First-principles data

HSE06 on r2SCAN geometries run on amorphous InGaZnO4 (cooled at 270 K/ps), Zn atom (bonded to 4 O; 2.76 Å from the defect) at interstitial H (charge -1; as a hydroxyl; nearest metals Zn at 2.5 Å, In at 2.5 Å, In at 2.7 Å, Zn at 2.7 Å and Zn at 2.8 Å) (remark: such values missed their lab check; a learned potential made the glass; the structure isn't a minimum in HSE06; it may ionize in a larger cell; metals trap two of the electrons, and in HSE06 such forms are almost never as stable as charge +1; includes a lasting rearrangement of the glass) finished: quadrupole coupling C_Q of ⁶⁷Zn = 24.0 MHz